Relaxed structures from a DFT study of interstitial O near the interface of monoclinic HfO2(001) on amorphous SiO2

They can include metastable forms and reference structures, such as a clean host or a free molecule. Learned potentials proposed many of the starting structures, and made any amorphous part.

A periodic cell (Hf50O179Si39, charge +1, net moment 1 μB), relaxed in r2SCAN:
268
Lattice="11.4649 0 0 0.1224 11.5557 0 0 0 26.6217" pbc="T T T"
O 0.532 4.067 0.045
O 10.487 1.827 0.082
O 2.887 8.627 0.083
O 7.932 8.833 0.106
O 3.445 11.305 0.083
O 1.173 6.726 0.2
O 6.12 4.149 0.286
O 2.771 2.277 0.505
O 9.653 5.278 0.544
O 0.587 9.307 0.465
O 7.434 0.267 0.564
Hf 5.671 11.377 0.625
O 5.45 6.995 0.772
Hf 9.993 8.989 0.941
Hf 3.536 6.762 0.951
Hf 0.772 2.223 1.207
Hf 7.734 4.509 1.208
Hf 9.091 0.8 1.351
Hf 4.718 3.175 1.366
Hf 2.407 10.078 1.531
Hf 0.135 5.572 1.577
Hf 6.814 7.993 1.674
O 1.188 0.301 1.796
O 8.306 2.705 1.782
O 3.61 4.872 1.754
O 5.838 9.736 1.877
O 10.636 7.346 1.995
O 5.508 1.441 2.358
O 10.107 10.695 2.367
O 0.922 3.753 2.541
O 7.746 6.165 2.452
O 3.276 8.367 2.57
O 10.79 1.753 2.722
O 8.616 8.668 2.707
O 6.3 4.022 2.813
O 1.693 6.255 2.817
O 3.837 10.971 2.801
O 3.531 2.802 3.228
O 10.349 5.113 3.242
O 1.124 9.646 3.158
O 8.145 0.56 3.253
O 5.891 7.589 3.498
Hf 0.169 11.49 3.561
Hf 7.209 2.329 3.674
Hf 2.642 4.599 3.692
Hf 9.494 6.967 3.705
Hf 4.828 9.348 3.752
Hf 4.175 1.056 3.992
Hf 1.76 7.903 4.133
Hf 8.616 10.291 4.091
Hf 10.888 3.353 4.155
Hf 6.326 5.69 4.172
O 2.027 0.794 4.341
O 8.894 3.03 4.515
O 4.327 5.386 4.474
O 6.642 10.036 4.459
O 11.219 7.541 4.572
O 1.851 11.086 4.839
O 5.945 1.343 5.033
O 10.49 10.526 5.021
O 1.343 3.609 5.103
O 8.231 5.922 5.112
O 3.641 8.273 5.151
O 11.232 1.434 5.323
O 6.623 3.799 5.386
O 2.067 6.077 5.412
O 8.931 8.38 5.363
O 4.429 10.763 5.356
O 3.613 2.041 5.87
O 1.355 8.931 5.937
O 8.283 11.311 5.922
O 10.526 4.374 5.966
O 5.958 6.601 6.047
Hf 10.832 8.63 6.343
Hf 6.297 10.961 6.332
Hf 1.601 1.842 6.381
Hf 8.493 4.069 6.362
Hf 3.931 6.371 6.385
Hf 9.911 0.429 6.701
Hf 5.324 2.769 6.725
Hf 3.103 9.687 6.73
Hf 0.768 5.11 6.805
Hf 7.7 7.347 6.794
O 8.986 2.246 7.132
O 4.373 4.549 7.146
O 6.724 9.127 7.105
O 2.215 11.535 7.101
O 11.309 6.871 7.243
O 10.908 10.304 7.62
O 6.208 1.063 7.66
O 1.659 3.385 7.724
O 4 7.983 7.749
O 8.587 5.662 7.773
O 4.787 10.526 7.94
O 0.112 1.324 7.959
O 7.026 3.634 8
O 2.454 5.935 8.049
O 9.355 8.215 8.029
O 8.835 0.091 8.509
O 4.262 2.441 8.53
O 2.016 9.336 8.499
O 11.165 4.73 8.638
O 6.666 7.039 8.685
Hf 7.916 1.882 8.915
Hf 1.081 11.134 8.904
Hf 3.338 4.236 9.004
Hf 5.664 8.816 8.954
Hf 10.226 6.536 9.091
Hf 4.698 0.611 9.295
Hf 0.148 2.92 9.411
Hf 9.375 9.846 9.367
Hf 7.106 5.217 9.456
Hf 2.494 7.586 9.46
O 2.704 0.261 9.686
O 7.391 9.546 9.728
O 9.636 2.447 9.881
O 5.101 4.896 9.875
O 0.533 7.122 9.921
O 11.258 10.144 10.202
O 6.59 0.853 10.252
O 2.026 3.195 10.309
O 8.971 5.389 10.41
O 4.431 7.746 10.387
O 7.335 3.303 10.546
O 5.136 10.244 10.52
O 0.458 1.006 10.557
O 2.837 5.62 10.65
O 9.691 7.933 10.728
O 4.316 1.637 11.073
O 2.113 8.86 11.108
O 8.967 10.973 11.134
O 11.252 3.874 11.282
O 6.717 6.125 11.526
Hf 2.312 1.224 11.55
Hf 9.208 3.632 11.618
Hf 7.058 10.471 11.614
Hf 4.709 5.93 11.655
Hf 0.117 8.259 11.723
Hf 6.129 2.203 11.808
Hf 10.748 11.55 11.848
Hf 3.859 9.481 11.913
Hf 1.56 4.607 12.056
Hf 8.413 7.04 12.399
O 7.529 8.771 12.375
O 3.031 11.158 12.363
O 5.007 3.864 12.504
O 1.469 6.891 12.579
O 10.995 9.842 12.709
O 9.638 1.669 12.805
O 7.213 0.676 12.882
O 2.541 2.901 12.858
O 4.013 7.718 13.005
O 0.703 0.671 13.149
O 7.605 3.08 13.064
O 9.353 4.946 13.107
O 5.461 10.512 13.092
O 10.487 7.078 13.174
O 3.288 5.404 13.291
O 4.778 1.597 13.613
Si 3.999 3.105 13.563
Si 2.718 6.899 13.608
Si 8.249 1.711 13.664
O 0.479 4.795 13.673
Si 10.588 5.595 13.958
Si 5.033 0.047 14.255
O 1.597 9.837 14.268
O 8.084 6.943 14.369
Si 0.84 11.31 14.476
O 10.789 11.055 15.045
O 3.876 3.514 15.074
O 2.295 7.421 15.08
O 3.927 11.023 15.088
O 8.206 1.677 15.284
O 6.144 0.246 15.396
Si 1.593 8.813 15.545
O 8.94 9.154 15.534
O 10.401 5.401 15.553
O 1.535 0.432 15.72
Si 8.231 7.694 15.776
O 11.502 8.661 15.937
Si 10.336 9.806 15.994
Si 6.892 1.387 16.249
Si 2.906 11.13 16.322
O 6 2.743 16.429
O 6.767 7.854 16.416
Si 4.61 3.591 16.501
O 2.421 9.613 16.699
O 4.795 5.168 16.774
O 9.059 6.954 16.987
Si 10.267 5.887 17.09
O 3.542 2.984 17.539
O 10.224 10.362 17.489
O 3.44 0.332 17.574
O 0.183 6.585 17.564
O 7.205 0.789 17.714
O 4.576 7.718 17.665
Si 6.088 8.324 17.789
Si 4.219 6.152 17.933
O 6.327 9.91 17.859
O 2.642 5.978 18.122
O 10.016 4.728 18.238
Si 3.091 1.698 18.388
O 1.513 1.697 18.702
Si 7.035 11.082 18.721
Si 1.229 6.379 18.772
Si 10.067 10.594 19.067
O 6.668 7.708 19.19
O 5.001 5.666 19.263
O 8.471 10.687 19.38
O 10.744 0.379 19.464
O 1.38 7.736 19.617
O 3.985 1.735 19.716
Si 10.726 4.401 19.695
O 0.668 5.204 19.731
Si 0.391 1.477 19.855
O 10.765 9.376 19.885
O 5.942 11.37 19.875
O 11.031 2.849 19.977
Si 6.164 6.442 20.062
O 7.409 5.469 20.341
Si 0.746 8.93 20.474
O 1.822 10.153 20.451
Si 4.826 0.778 20.698
O 9.819 4.865 20.958
O 1.187 1.023 21.218
O 5.856 1.694 21.528
O 5.487 6.822 21.499
Si 8.347 5.005 21.571
Si 2.198 11.254 21.593
O 3.805 11.551 21.578
O 5.225 4.181 21.972
O 0.557 8.482 22.028
O 7.758 3.583 22.151
Si 6.256 2.993 22.37
Si 5.038 5.684 22.558
O 8.312 6.155 22.741
O 1.71 10.612 23.029
O 3.545 5.821 23.101
Si 0.756 9.32 23.393
O 6.059 2.482 23.909
O 5.991 5.784 23.868
Si 7.381 6.553 24.018
O 10.785 9.778 23.965
O 10.124 0.676 24.313
O 7.11 8.12 24.268
O 11.261 2.957 24.398
O 1.691 4.704 24.355
O 8.277 10.379 24.48
O 3.524 1.408 24.575
Si 3.211 5.17 24.552
O 1.354 8.375 24.568
O 10.675 5.458 24.754
Si 9.804 10.741 24.786
Si 4.796 2.419 24.887
O 4.106 3.868 24.938
Si 0.325 4.339 25.052
Si 11.092 1.585 25.184
Si 7.274 9.381 25.277
O 8.11 5.979 25.365
O 1.119 1.035 25.674
O 3.455 6.205 25.716
O 5.933 10.164 25.69
Si 9.669 6.176 25.783
Si 2.753 1.074 25.963
O 10.118 7.692 25.993
Si 1.391 8.201 26.165
O 5.2 1.81 26.362
O 9.956 10.754 26.411

A periodic cell (Hf50O179Si39, charge +2), relaxed in r2SCAN:
268
Lattice="11.4649 0 0 0.1224 11.5557 0 0 0 26.6217" pbc="T T T"
O 0.533 4.07 0.047
O 10.489 1.822 0.086
O 2.89 8.632 0.092
O 7.928 8.824 0.105
O 3.444 11.305 0.089
O 1.177 6.735 0.21
O 6.122 4.144 0.286
O 2.774 2.275 0.509
O 9.655 5.279 0.546
O 0.593 9.308 0.501
O 7.442 0.252 0.57
Hf 5.676 11.37 0.616
O 5.434 6.987 0.781
Hf 9.979 8.986 0.944
Hf 3.52 6.755 0.96
Hf 0.776 2.228 1.203
Hf 7.737 4.506 1.204
Hf 9.096 0.8 1.352
Hf 4.72 3.169 1.361
Hf 2.418 10.088 1.535
Hf 0.129 5.571 1.577
Hf 6.806 7.985 1.667
O 1.191 0.306 1.816
O 8.303 2.7 1.782
O 3.609 4.862 1.759
O 5.828 9.727 1.876
O 10.639 7.349 2.003
O 5.514 1.438 2.362
O 10.113 10.693 2.375
O 0.919 3.755 2.543
O 7.746 6.163 2.451
O 3.26 8.37 2.582
O 10.787 1.758 2.723
O 8.609 8.668 2.706
O 6.302 4.02 2.813
O 1.699 6.252 2.815
O 3.843 10.968 2.805
O 3.528 2.789 3.232
O 10.347 5.114 3.244
O 1.145 9.677 3.201
O 8.152 0.558 3.26
O 5.891 7.583 3.501
Hf 0.152 11.506 3.574
Hf 7.208 2.325 3.672
Hf 2.644 4.588 3.685
Hf 9.488 6.967 3.704
Hf 4.83 9.338 3.753
Hf 4.183 1.048 3.989
Hf 1.765 7.883 4.146
Hf 8.613 10.287 4.092
Hf 10.883 3.356 4.152
Hf 6.326 5.683 4.169
O 2.034 0.767 4.336
O 8.893 3.028 4.516
O 4.325 5.379 4.475
O 6.64 10.034 4.458
O 11.22 7.543 4.573
O 1.838 11.089 4.869
O 5.944 1.335 5.039
O 10.486 10.523 5.031
O 1.342 3.599 5.104
O 8.23 5.916 5.114
O 3.645 8.256 5.158
O 11.229 1.431 5.319
O 6.62 3.791 5.386
O 2.063 6.071 5.412
O 8.93 8.374 5.364
O 4.424 10.747 5.358
O 3.603 2.02 5.874
O 1.358 8.92 5.95
O 8.279 11.301 5.929
O 10.525 4.37 5.968
O 5.957 6.588 6.052
Hf 10.829 8.624 6.343
Hf 6.295 10.95 6.333
Hf 1.593 1.849 6.377
Hf 8.49 4.062 6.36
Hf 3.935 6.355 6.383
Hf 9.905 0.423 6.704
Hf 5.327 2.757 6.723
Hf 3.116 9.661 6.732
Hf 0.763 5.106 6.806
Hf 7.699 7.338 6.794
O 8.986 2.239 7.135
O 4.366 4.532 7.142
O 6.718 9.116 7.106
O 2.205 11.512 7.083
O 11.306 6.865 7.245
O 10.908 10.296 7.629
O 6.208 1.051 7.665
O 1.654 3.377 7.723
O 8.584 5.652 7.777
O 4 7.967 7.755
O 4.782 10.514 7.941
O 0.114 1.314 7.955
O 7.019 3.623 7.998
O 9.353 8.209 8.03
O 2.453 5.922 8.05
O 8.839 0.085 8.516
O 4.264 2.431 8.529
O 2.022 9.326 8.515
O 11.163 4.723 8.642
O 6.667 7.031 8.691
Hf 7.913 1.875 8.916
Hf 1.063 11.115 8.901
Hf 3.34 4.222 9.001
Hf 5.663 8.804 8.956
Hf 10.221 6.528 9.091
Hf 4.702 0.599 9.291
Hf 0.14 2.91 9.409
Hf 9.371 9.836 9.371
Hf 7.104 5.207 9.456
Hf 2.492 7.565 9.458
O 2.697 0.265 9.65
O 7.389 9.544 9.728
O 9.632 2.439 9.887
O 5.097 4.889 9.873
O 0.527 7.114 9.926
O 11.26 10.127 10.215
O 6.59 0.843 10.257
O 2.022 3.181 10.305
O 8.969 5.385 10.416
O 4.423 7.74 10.394
O 7.331 3.295 10.546
O 5.134 10.233 10.519
O 0.453 0.992 10.552
O 2.833 5.608 10.652
O 9.682 7.93 10.729
O 4.311 1.622 11.069
O 2.108 8.832 11.126
O 8.967 10.964 11.139
O 11.252 3.855 11.289
Hf 2.308 1.222 11.537
O 6.714 6.11 11.527
Hf 9.204 3.626 11.623
Hf 7.054 10.475 11.612
Hf 4.709 5.912 11.662
Hf 0.106 8.255 11.723
Hf 6.125 2.197 11.811
Hf 10.62 0.005 11.855
Hf 3.873 9.455 11.917
Hf 1.565 4.59 12.045
O 3.021 11.134 12.321
Hf 8.408 7.029 12.389
O 7.511 8.759 12.362
O 4.999 3.853 12.502
O 1.471 6.896 12.582
O 10.983 9.842 12.709
O 9.636 1.664 12.813
O 7.21 0.672 12.884
O 2.537 2.889 12.853
O 4.021 7.694 13.011
O 0.713 0.66 13.143
O 7.606 3.075 13.062
O 9.356 4.947 13.108
O 5.452 10.509 13.088
O 10.485 7.082 13.171
O 3.278 5.388 13.289
O 4.772 1.587 13.607
Si 3.993 3.093 13.568
Si 2.723 6.885 13.62
Si 8.244 1.706 13.673
O 0.49 4.825 13.665
Si 10.585 5.603 13.963
Si 5.03 0.042 14.262
O 1.595 9.828 14.26
O 8.08 6.947 14.359
Si 0.844 11.302 14.476
O 10.787 11.047 15.032
O 3.87 3.506 15.075
O 2.293 7.412 15.084
O 3.915 11.017 15.077
O 8.201 1.67 15.288
O 6.141 0.24 15.397
Si 1.59 8.807 15.544
O 8.937 9.151 15.522
O 10.404 5.399 15.552
O 1.531 0.426 15.719
Si 8.226 7.695 15.776
O 11.497 8.653 15.922
Si 10.332 9.799 15.99
Si 6.886 1.382 16.257
Si 2.905 11.127 16.325
O 5.996 2.738 16.423
O 6.761 7.854 16.407
Si 4.606 3.588 16.505
O 2.417 9.609 16.695
O 4.792 5.166 16.768
O 9.056 6.948 16.977
Si 10.266 5.884 17.095
O 3.541 2.982 17.542
O 10.225 10.352 17.484
O 3.446 0.332 17.567
O 0.178 6.588 17.566
O 7.198 0.783 17.719
O 4.573 7.714 17.66
Si 6.084 8.319 17.787
Si 4.216 6.149 17.931
O 6.326 9.905 17.856
O 2.637 5.975 18.111
O 10.013 4.724 18.235
Si 3.093 1.693 18.391
O 1.516 1.687 18.699
Si 7.033 11.073 18.726
Si 1.229 6.373 18.772
Si 10.068 10.585 19.065
O 6.668 7.697 19.183
O 4.996 5.661 19.26
O 8.472 10.677 19.375
O 10.747 0.37 19.454
O 1.383 7.728 19.621
O 3.992 1.726 19.714
Si 10.725 4.393 19.692
O 0.669 5.194 19.724
Si 0.39 1.47 19.85
O 10.767 9.367 19.882
O 5.943 11.357 19.882
O 11.027 2.84 19.967
Si 6.163 6.434 20.058
O 7.408 5.46 20.338
Si 0.748 8.922 20.474
O 1.822 10.147 20.453
Si 4.827 0.769 20.702
O 9.821 4.858 20.955
O 1.184 1.019 21.216
O 5.857 1.685 21.532
O 5.49 6.814 21.498
Si 8.348 4.996 21.565
Si 2.196 11.252 21.591
O 3.803 11.548 21.582
O 5.224 4.174 21.977
O 0.56 8.476 22.031
O 7.76 3.576 22.15
Si 6.259 2.986 22.367
Si 5.041 5.679 22.557
O 8.316 6.145 22.739
O 1.704 10.616 23.03
O 3.55 5.817 23.11
Si 0.752 9.322 23.389
O 6.065 2.479 23.911
O 5.992 5.78 23.871
Si 7.385 6.546 24.012
O 10.776 9.77 23.959
O 10.124 0.671 24.317
O 7.115 8.115 24.262
O 11.255 2.956 24.403
O 1.697 4.689 24.356
O 8.274 10.381 24.487
O 3.528 1.406 24.578
Si 3.214 5.16 24.553
O 1.348 8.392 24.582
O 10.684 5.464 24.756
Si 9.804 10.735 24.782
Si 4.802 2.416 24.886
O 4.112 3.864 24.956
Si 0.327 4.337 25.05
Si 11.091 1.583 25.184
Si 7.273 9.373 25.27
O 8.113 5.981 25.366
O 1.119 1.038 25.683
O 3.44 6.196 25.726
O 5.932 10.156 25.689
Si 9.672 6.177 25.781
Si 2.755 1.075 25.963
O 10.126 7.691 26.003
Si 1.393 8.211 26.174
O 5.205 1.801 26.364
O 9.963 10.742 26.411

A periodic cell (Hf50O179Si39), relaxed in r2SCAN:
268
Lattice="11.4649 0 0 0.1224 11.5557 0 0 0 26.6217" pbc="T T T"
O 10.475 1.83 0.08
O 0.529 4.054 0.056
O 2.872 8.625 0.078
O 7.937 8.842 0.12
O 3.45 11.306 0.087
O 1.165 6.706 0.188
O 6.143 4.179 0.295
O 9.655 5.28 0.542
O 0.575 9.286 0.458
O 7.438 0.261 0.584
O 2.773 2.268 0.553
Hf 5.671 11.399 0.663
O 5.471 7.013 0.761
Hf 3.561 6.783 0.946
Hf 10 8.996 0.963
Hf 0.758 2.208 1.222
Hf 7.754 4.503 1.232
Hf 9.102 0.793 1.377
Hf 4.73 3.212 1.391
Hf 2.385 10.069 1.532
Hf 0.145 5.566 1.59
O 1.121 0.248 1.708
O 3.591 4.901 1.725
Hf 6.823 8.004 1.694
O 8.288 2.687 1.788
O 5.837 9.745 1.893
O 10.635 7.339 1.997
O 5.462 1.418 2.362
O 10.112 10.688 2.389
O 7.752 6.172 2.462
O 0.938 3.743 2.557
O 3.296 8.352 2.566
O 10.767 1.746 2.709
O 8.624 8.664 2.724
O 6.314 4.03 2.816
O 1.677 6.271 2.825
O 3.802 10.968 2.804
O 10.345 5.104 3.239
O 1.162 9.663 3.18
O 8.128 0.553 3.266
O 3.704 2.947 3.28
O 5.895 7.592 3.507
Hf 0.257 11.511 3.574
Hf 7.163 2.305 3.683
Hf 2.632 4.633 3.712
Hf 9.506 6.962 3.714
Hf 4.828 9.356 3.762
Hf 4.03 1.067 3.992
O 1.869 1.385 3.978
Hf 1.772 7.938 4.128
Hf 8.649 10.299 4.097
Hf 10.883 3.341 4.166
Hf 6.326 5.694 4.176
O 8.866 3.033 4.503
O 4.325 5.44 4.466
O 6.659 10.021 4.46
O 11.234 7.544 4.576
O 1.887 0.132 4.768
O 5.878 1.326 5.024
O 10.53 10.552 5.031
O 1.314 3.699 5.135
O 8.23 5.924 5.118
O 3.646 8.263 5.165
O 11.167 1.47 5.331
O 6.6 3.783 5.384
O 2.072 6.108 5.43
O 8.956 8.382 5.38
O 4.422 10.717 5.374
O 3.581 1.994 5.878
O 1.363 9.027 5.898
O 8.282 11.306 5.921
O 10.496 4.376 5.969
O 5.966 6.585 6.064
Hf 1.589 1.724 6.298
Hf 10.859 8.619 6.346
Hf 6.293 10.943 6.318
Hf 8.481 4.049 6.35
Hf 3.933 6.362 6.385
Hf 9.91 0.412 6.707
Hf 5.308 2.734 6.705
Hf 0.779 5.064 6.792
Hf 7.712 7.337 6.796
Hf 3.112 9.665 6.767
O 8.972 2.229 7.132
O 4.347 4.512 7.12
O 6.731 9.113 7.115
O 11.327 6.862 7.244
O 2.23 11.483 7.19
O 10.887 10.277 7.642
O 6.206 1.044 7.653
O 1.649 3.324 7.714
O 8.582 5.639 7.776
O 4.003 7.957 7.772
O 0.098 1.274 7.953
O 7.008 3.615 7.993
O 9.357 8.185 8.043
O 4.8 10.5 7.962
O 2.451 5.904 8.054
O 8.817 0.068 8.513
O 4.259 2.406 8.528
O 1.984 9.271 8.506
O 11.165 4.7 8.631
O 6.669 7.018 8.691
Hf 7.906 1.862 8.903
Hf 1.098 11.104 8.909
Hf 3.321 4.192 8.981
Hf 5.671 8.791 8.962
Hf 10.235 6.506 9.081
Hf 4.692 0.585 9.299
Hf 0.161 2.882 9.378
Hf 7.102 5.191 9.44
Hf 9.379 9.826 9.359
Hf 2.492 7.544 9.465
O 7.397 9.515 9.741
O 2.718 0.185 9.752
O 9.636 2.425 9.869
O 5.093 4.873 9.862
O 0.532 7.086 9.937
O 11.251 10.105 10.217
O 6.582 0.826 10.251
O 2.026 3.156 10.308
O 8.967 5.365 10.408
O 4.427 7.714 10.398
O 7.332 3.277 10.538
O 5.144 10.211 10.538
O 0.461 0.977 10.557
O 2.83 5.583 10.647
O 9.69 7.899 10.739
O 4.315 1.616 11.082
O 2.109 8.847 11.115
O 8.965 10.953 11.137
O 11.256 3.851 11.268
O 6.714 6.101 11.525
Hf 2.312 1.188 11.562
Hf 9.216 3.611 11.596
Hf 4.708 5.907 11.637
Hf 7.062 10.441 11.619
Hf 0.112 8.243 11.721
Hf 6.132 2.181 11.8
Hf 10.746 11.522 11.841
Hf 3.848 9.468 11.92
Hf 1.558 4.577 12.041
Hf 8.416 7.01 12.384
O 7.541 8.744 12.388
O 3.05 11.147 12.422
O 5.011 3.839 12.501
O 1.467 6.874 12.577
O 10.995 9.825 12.726
O 9.642 1.644 12.804
O 7.213 0.657 12.884
O 2.54 2.88 12.86
O 4.007 7.713 13.016
O 7.609 3.062 13.054
O 9.361 4.92 13.098
O 5.474 10.483 13.107
O 0.699 0.647 13.151
O 10.487 7.06 13.185
O 3.292 5.388 13.282
O 4.777 1.574 13.622
Si 4.001 3.082 13.555
Si 2.716 6.879 13.601
Si 8.252 1.695 13.654
O 0.486 4.774 13.67
Si 10.592 5.571 13.949
Si 5.033 0.023 14.257
O 1.597 9.811 14.275
O 8.078 6.907 14.366
Si 0.839 11.283 14.473
O 3.881 3.502 15.066
O 2.291 7.392 15.082
O 3.942 10.992 15.11
O 10.793 11.034 15.06
O 8.208 1.667 15.279
O 6.145 0.233 15.4
O 10.404 5.372 15.549
Si 1.592 8.784 15.546
O 8.942 9.125 15.525
O 1.539 0.407 15.716
Si 8.229 7.666 15.763
O 11.502 8.635 15.945
Si 10.334 9.778 15.992
Si 6.895 1.376 16.241
Si 2.904 11.103 16.326
O 6.003 2.732 16.431
O 6.769 7.844 16.414
Si 4.609 3.575 16.492
O 2.416 9.587 16.705
O 4.788 5.154 16.773
O 9.053 6.926 16.981
Si 10.263 5.862 17.081
O 3.541 2.965 17.528
O 10.206 10.329 17.49
O 3.422 0.309 17.587
O 0.176 6.562 17.565
O 7.209 0.779 17.71
O 4.577 7.706 17.662
Si 6.089 8.312 17.785
Si 4.216 6.141 17.929
O 6.324 9.9 17.865
O 2.638 5.971 18.125
O 10.012 4.706 18.236
Si 3.084 1.685 18.385
O 1.506 1.703 18.7
Si 7.032 11.078 18.72
Si 1.222 6.362 18.772
Si 10.06 10.58 19.064
O 6.666 7.695 19.186
O 4.997 5.654 19.258
O 10.744 0.367 19.445
O 8.466 10.683 19.385
O 1.364 7.72 19.62
O 3.979 1.732 19.713
Si 10.717 4.386 19.696
O 0.665 5.183 19.729
Si 0.385 1.466 19.85
O 10.758 9.368 19.891
O 5.941 11.375 19.873
O 11.017 2.833 19.983
Si 6.158 6.432 20.06
O 7.402 5.457 20.336
O 1.82 10.136 20.448
Si 0.739 8.917 20.478
Si 4.822 0.779 20.699
O 9.811 4.861 20.955
O 1.181 1.006 21.21
O 5.847 1.698 21.53
O 5.477 6.821 21.49
Si 8.34 5.006 21.573
Si 2.194 11.24 21.591
O 3.8 11.544 21.57
O 5.227 4.186 21.974
O 0.549 8.473 22.03
O 7.755 3.584 22.155
Si 6.251 2.995 22.379
Si 5.035 5.689 22.561
O 8.303 6.17 22.725
O 1.709 10.598 23.023
O 3.54 5.815 23.097
Si 0.748 9.31 23.399
O 6.054 2.486 23.914
O 5.994 5.803 23.862
Si 7.386 6.572 24.018
O 10.779 9.778 23.962
O 10.138 0.673 24.313
O 7.113 8.136 24.277
O 11.247 2.967 24.4
O 1.7 4.691 24.371
O 8.28 10.387 24.491
O 3.525 1.432 24.601
Si 3.214 5.181 24.562
O 1.347 8.361 24.564
O 10.692 5.471 24.76
Si 9.808 10.743 24.799
Si 4.801 2.436 24.912
O 4.124 3.89 24.952
Si 0.328 4.34 25.067
Si 11.091 1.595 25.191
O 8.126 5.984 25.345
Si 7.272 9.397 25.298
O 1.126 1.064 25.67
O 3.46 6.243 25.695
O 5.934 10.179 25.707
Si 9.678 6.186 25.788
Si 2.757 1.084 25.991
O 10.116 7.703 25.995
Si 1.379 8.183 26.165
O 5.211 1.834 26.38
O 9.964 10.755 26.419
